[r2SCAN+rVV10] I-42d CuInS2(110) on R-3c NdAlO3(10-14): work of separation = 0.732 J m-2, minimum distance across the interface d_min = 2.01 Å, dipole potential step across the interface = 0.896 eV
[r2SCAN+rVV10 with HSE06 band edges] 1L-PbI2 supported on Pd(111) (remark: the sheet didn't stay whole; this method failed a lab check: a barrier's change between two contacts, against spectra): p-SBH = 1.80 eV
[r2SCAN+rVV10 with HSE06 band edges] ilmenite-type CaSnO3(01-12)/tetragonal HfO2(101) heterojunction: VBM of CaSnO3 relative to HfO2 = -0.495 eV, CBM of CaSnO3 relative to HfO2 = -2.00 eV
[r2SCAN+rVV10 with HSE06 band edges] 1L-PbI2 supported on Rh(111) (remark: this method failed a lab check: a barrier's change between two contacts, against spectra): p-SBH = 2.41 eV
[r2SCAN+rVV10] CaCrO4(100)/Ge(111) stack: work of separation = 0.866 J m-2, minimum distance across the interface d_min = 1.88 Å, dipole potential step across the interface = 0.533 eV
[r2SCAN+rVV10] 1L-WSe2 supported on TiSe2: unrelaxed work of adhesion = 0.285 J m-2, equilibrium interlayer distance deq = 3.46 Å, work function Φ of the contact = 5.52 eV, sheet-induced vacuum level shift = -0.245 eV
[r2SCAN] Ti3SnC2 MAX phase [No. 194]: magnetic moment = 0.0 μB per atom
[r2SCAN] tetragonal bismuth copper oxytelluride (BiCuOTe) [No. 129], (201) surface: γ_surf = 0.4 J m-2
[r2SCAN] rhombohedral Zn3Al2Te6 [No. 146]: magnetic moment = 0.0 μB per atom
[r2SCAN+rVV10] cubic ZrO2(110)/InGaSb2(112) [zincblende (110)] stack: work of separation = 0.922 J m-2, minimum distance across the interface d_min = 1.82 Å, dipole potential step across the interface = -1.46 eV
[r2SCAN+rVV10] HfIr3(110)/bcc W(110) stack: work of separation = 5.87 J m-2, minimum distance across the interface d_min = 2.52 Å, contact potential difference Φ(HfIr3) − Φ(W) = -0.230 eV
[r2SCAN+rVV10] Pm-3m MgAu(110) on Fd-3m Ge(110): minimum distance across the interface d_min = 2.58 Å, dipole potential step across the interface = -0.592 eV